{"compound": "the gas-phase reaction Zr(NMe2)3(NEt2) → ZrH(NMe2)3 + EtN=CHMe", "method": "r²SCAN-D4//PBE0-D3(BJ)", "remark": "not checked against measurements", "reaction enthalpy change, ΔH_rxn (298 K) [kJ/mol]": 172.1}
{"compound": "gas-phase reaction Ta(OtBu)5 + HF → TaF(OtBu)4 + tBuOH", "method": "ωB97M(2)//PBE0-D3(BJ)", "remark": "not checked against measurements", "reaction enthalpy change, ΔH_rxn (298 K) [kJ/mol]": -50.7}
{"compound": "gas-phase reaction Ti(C5Me5)(OMe)3 + H2O → Ti(C5Me5)(OH)(OMe)2 + MeOH", "method": "ωB97M(2)//PBE0-D3(BJ)", "remark": "not checked against measurements", "reaction enthalpy change, ΔH_rxn (298 K) [kJ/mol]": 11.4}
{"compound": "gas-phase reaction SiH3(NiPr2) → SiH4 + iPrN=CMe2", "method": "CCSD(T)//PBE0-D3(BJ)", "remark": "not checked against measurements", "reaction enthalpy change, ΔH_rxn (298 K) [kJ/mol]": 104.4}
{"compound": "the gas-phase oxidative addition Rh(EtCp)(CO) + SiH4 → RhH(EtCp)(SiH3)(CO)", "method": "PBE0-D3(BJ)//ωB97X-D3(BJ)", "remark": "the same calculation in ωB97M-V missed its lab check on transition metals' reaction enthalpies", "enthalpy change from reactants to products at 298 K [kJ/mol]": -210.7}
{"compound": "the gas-phase reaction TeHF → Te + HF", "method": "ωB97M-V//PBE0-D3(BJ)", "remark": "not checked against measurements; spin-orbit coupling is treated only roughly", "reaction enthalpy change, ΔH_rxn (298 K) [kJ/mol]": 42.0, "Gibbs free energy of reaction at 298 K and 1 bar [kJ/mol]": 14, "Gibbs free energy of reaction at 500 K and 1 bar [kJ/mol]": -6, "Gibbs free energy of reaction at 700 K and 1 bar [kJ/mol]": -26}
{"compound": "the gas-phase reaction Y(NHMe)3 → YH(NHMe)2 + HN=CH2", "method": "r²SCAN-D4//PBE0-D3(BJ)", "remark": "not checked against measurements", "reaction enthalpy change, ΔH_rxn (298 K) [kJ/mol]": 210.1}
{"compound": "the gas-phase reaction GeF4 + H2O → GeF3(OH) + HF", "method": "CCSD(T)//PBE0-D3(BJ)", "remark": "not checked against measurements", "reaction enthalpy change, ΔH_rxn (298 K) [kJ/mol]": 8.7}